Crystal & Case & Functional & Result \\
\hline
zinc blende Al0.67Sc0.33N with Mg on 2.08% of the cation sites and Si on 2.08% of the cation sites & stress-free, one quasi-random Al30Sc16SiMgN48 cell & r²SCAN+rVV10 & CN_eff(Al) 4.0; mean bond length of aluminum atoms 1.910 Å; CN_eff(Sc) 4.0; mean bond length of scandium atoms 2.072 Å; CN_eff(Mg) 4.0; mean bond length of magnesium atoms 2.064 Å \\
nonpolar orthorhombic Pbcn Hf0.5Zr0.5O2 co-doped with 6.25% Al on the cation sublattice and 3.12% F on the anion sublattice & stress-free, one quasi-random Hf15Zr15Al2O62F2 cell & r²SCAN+rVV10 & CN_eff(Al) 5.9; mean bond length of aluminum atoms 1.926 Å; CN_eff(Hf) 5.7; mean bond length of hafnium atoms 2.074 Å; CN_eff(Zr) 5.7; mean bond length of zirconium atoms 2.094 Å \\